4H-SiC, F_C–Ga_Si, 4H polytype, charge +1, spin 1/2, on the hexagonal site of Si and the quasi-cubic site of C, about C1 symmetry, nucleus: C with 4 Si at 1.85 to 1.89 Å, 1.85 Å from the atom with the most spin by r²SCAN on HSE06 geometries (remark: this charge is never the stable one) → net spin on the atom (in its Voronoi cell) 0.034 electrons
baddeleyite-type HfO2, Ba_Hf–Sn_Hf, charge -1, spin 1/2, about C1 symmetry, nucleus: Sn with 6 O at 1.99 to 2.15 Å, part of the defect, 2.91 Å from the atom with the most spin by r²SCAN on HSE06 geometries → net spin on the atom (in its Voronoi cell) -0.004 electrons
cubic Y2O3, Al_Y–N_O, charge +2, spin 1/2, on the Y site with 6 O at a mean 2.28 Å, about C1 symmetry, nucleus: Al with 3 O at 1.78 to 1.81 Å and 1 N at 1.92 Å, part of the defect, 1.92 Å from the atom with the most spin by PBEsol on HSE06 geometries → net spin on the atom (in its Voronoi cell) 0.002 electrons
InP, As_In center, charge +1, spin 1/2, about Td symmetry, nucleus: In with 4 P at 2.56 to 2.57 Å, 6.5 Å from the atom with the most spin, mean of 12 alike by DD-PBE0 on HSE06 geometries → net spin on the atom (in its Voronoi cell) 0.003 electrons
A-type La2O3, Al_La–H_i, charge 0, spin 1/2, about C1 symmetry, nucleus: La with 7 O at 2.33 to 2.92 Å, 3.74 Å from the atom with the most spin by DFT-HSE06 (remark: this charge is never the stable one; the cell is far too small for this state) → net spin on the atom (in its Voronoi cell) 0.111 electrons, net s spin on the atom (in its PAW sphere) 0.001 electrons, net p spin on the atom (in its PAW sphere) 0.004 electrons, net d spin on the atom (in its PAW sphere) 0.046 electrons, net f spin on the atom (in its PAW sphere) 0.008 electrons
tetragonal rutile SnO2, F_O–Zn_Sn, charge 0, spin 1/2, about Cs symmetry, nucleus: Sn with 6 O at 2.01 to 2.14 Å, 2.14 Å from the atom with the most spin by DD-PBE0 on HSE06 geometries → net spin on the atom (in its Voronoi cell) -0.006 electrons
β-Ga2O3 (C2/m), Hf on Ga's site next to a vacancy of Ga, charge 0, spin 1, on the Ga site with 4 O at a mean 1.84 Å and the Ga site with 4 O at a mean 1.84 Å, about C2h symmetry, nucleus: Hf with 6 O at 2.06 Å, part of the defect, 3.68 Å from the atom with the most spin by r²SCAN on HSE06 geometries → net spin on the atom (in its Voronoi cell) -0.001 electrons
β-Si3N4 (No. 176), Al_Si–Al_Si, charge -1, spin 1/2, about Cs symmetry, nucleus: Si with 4 N at 1.72 to 1.73 Å, 1.73 Å from the atom with the most spin by PBEsol on HSE06 geometries → net spin on the atom (in its Voronoi cell) 0.007 electrons
ordered Hf0.5Zr0.5O2 (No. 7), Al_Zr–Ta_Hf, polar orthorhombic phase, Hf and Zr in alternate (001) planes, charge +1, spin 1/2, about C1 symmetry, nucleus: Zr with 7 O at 2.04 to 2.30 Å, 3.67 Å from the atom with the most spin by DD-PBE0 on HSE06 geometries (remark: a lower, rearranged state exists) → net spin on the atom (in its Voronoi cell) -0.001 electrons
alpha-quartz SiO2 (No. 154), Hg_Si center, charge -1, spin 1/2, about C2 symmetry, nucleus: Si with 4 O at 1.58 to 1.64 Å, 3.38 Å from the atom with the most spin, mean of 2 alike by PBEsol on HSE06 geometries → net spin on the atom (in its Voronoi cell) 0.004 electrons
tetragonal SrTiO3 (I4/mcm), Os on Ti's site, charge +1, spin 3/2, about C1 symmetry, nucleus: Ti with 6 O at 1.87 to 2.04 Å, 3.93 Å from the atom with the most spin, mean of 3 alike by PBEsol on HSE06 geometries (remark: some of the distortion may be the host's own) → net spin on the atom (in its Voronoi cell) 0.028 electrons
GaP, Sn_P center, charge +1, spin 1, about C3v symmetry, nucleus: P with 4 Ga at 2.34 to 2.38 Å, 3.88 Å from the atom with the most spin, mean of 6 alike by PBEsol on HSE06 geometries (remark: the ground state is unsure) → net spin on the atom (in its Voronoi cell) 0.067 electrons
zincblende Si0.5Ge0.5 (No. 216), Cd_Si center, an ordered alloy, charge 0, spin 1, about C3v symmetry, nucleus: Si with 4 Ge at 2.37 to 2.41 Å, 4.79 Å from the atom with the most spin, mean of 3 alike by DFT-HSE06 (remark: the ground state is unsure; probably depends on the cell's size) → net spin on the atom (in its Voronoi cell) 0.014 electrons, net s spin on the atom (in its PAW sphere) 0.001 electrons, net p spin on the atom (in its PAW sphere) 0.007 electrons
α-Al2O3 (R-3c), Cl on O's site next to Mg on Al's site, charge +1, spin 1/2, about C1 symmetry, nucleus: Al with 5 O at 1.77 to 2.02 Å and 1 Cl at 2.26 Å, 2.02 Å from the atom with the most spin by DFT-HSE06 (remark: this charge is never the stable one) → net spin on the atom (in its Voronoi cell) -0.005 electrons, net s spin on the atom (in its PAW sphere) -0.001 electrons, net p spin on the atom (in its PAW sphere) -0.002 electrons, net d spin on the atom (in its PAW sphere) -0.001 electrons
AlN, Ga_Al–Li_Al, charge -1, spin 1/2, about Cs symmetry, nucleus: N with 3 Al at 1.82 to 1.85 Å and 1 Li at 1.95 Å, 3.31 Å from the atom with the most spin, mean of 2 alike by r²SCAN on HSE06 geometries → net spin on the atom (in its Voronoi cell) 0.050 electrons
GaAs, Be_Ga–V_As, charge -1, spin 1/2, about Cs symmetry, nucleus: Ga with 4 As at 2.45 to 2.46 Å, 4.13 Å from the atom with the most spin, mean of 2 alike by r²SCAN on HSE06 geometries (remark: this charge is never the stable one) → net spin on the atom (in its Voronoi cell) 0.028 electrons
sinoite (Si2N2O), Ni_Si center, charge -2, spin 1, about C1 symmetry, nucleus: Ni with 1 O at 1.88 Å and 3 N at 1.93 to 1.96 Å, part of the defect and with the most spin by DD-PBE0 on HSE06 geometries → net spin on the atom (in its Voronoi cell) 1.768 electrons
tetragonal HfSiO4 (No. 141), Si_Hf–V_O, charge -1, spin 1/2, about C1 symmetry, nucleus: Si with 3 O at 1.74 to 1.76 Å, part of the defect and with the most spin by PBEsol on HSE06 geometries → net spin on the atom (in its Voronoi cell) 0.582 electrons
diamond cubic Si (Fd-3m), Zn on Si's site next to interstitial Li, charge 0, spin 1/2, about C1 symmetry, nucleus: Si with 4 Si at 2.36 to 2.37 Å, 3.82 Å from the atom with the most spin by r²SCAN on HSE06 geometries (remark: probably depends on the cell's size) → net spin on the atom (in its Voronoi cell) 0.028 electrons
Ge, Ti_i center, at the measured lattice, charge +2, spin 1, about C3v symmetry, nucleus: Ge with 4 Ge at 2.43 to 2.52 Å and 1 Ti at 2.61 Å, 2.61 Å from the atom with the most spin by DFT-HSE06 → net spin on the atom (in its Voronoi cell) 0.052 electrons, net s spin on the atom (in its PAW sphere) -0.001 electrons, net p spin on the atom (in its PAW sphere) 0.013 electrons, net d spin on the atom (in its PAW sphere) 0.003 electrons
α-quartz GeO2 (No. 152), F_O–Si_Ge, charge 0, spin 1/2, about C1 symmetry, nucleus: Si with 1 F at 1.60 Å and 3 O at 1.60 to 1.62 Å, part of the defect, 3.58 Å from the atom with the most spin by r²SCAN on HSE06 geometries (remark: this charge is never the stable one) → net spin on the atom (in its Voronoi cell) 0.002 electrons